First-principles data

| Formula | Symmetry | Method | Remark | E − E(Pbcn) [meV atom⁻¹] |
|---|---|---|---|---|
| In2O3 | #62 | rSCAN | doubtful: it includes the strain energy of another functional's geometry | 187.4 |
| TiO2-B | - | PET-OMAD-S (machine-learned potential) | - | -13.15 |
| MgSiO3 perovskite | - | rigid-ion Morse (force field) | - | 162.5 |
| AlTaO4 | #12 | WC | doubtful: it includes the strain energy of another functional's geometry | 3.67 |